DFT results

r2SCAN (CP2K, relaxed, cutoff ry: 1200, force limit: 0.025) run on S jump via Si3+–O–Si4+ in Si(110)–SiO2 interface model C (crossing site 12, ∠Si–O–Si = 136°) finished: hopping barrier = 0.87 eV
HSE06 (VASP, on relaxed structures, arrangements: 3, test path: True) run on Si hopping along Si¹⁺-O-Si³⁺ at a Si(110)/SiO2 interface, model C (across 29: Si-O-Si 144°) at +3.2% strain finished: hopping barrier = 2.23 eV
HSE06 run on As migration along the Si⁰-Si²⁺-O path at the Si(110)/SiO2 interface (model E, entry 30, Si-Si bond length 2.35 Å, Si-O-Si bond angle 138°) finished: hopping barrier = 1.30 eV
r2SCAN (VASP, relaxed, force limit: 0.015, spin orbit: False) run on Sb diffusion step along Si⁰–Si²⁺–O for entry 66 of Si(110)–SiO2 interface model A (Si–Si separation of 2.34 Å, Si–O–Si angle of 151 degrees) finished: hopping barrier = 1.02 eV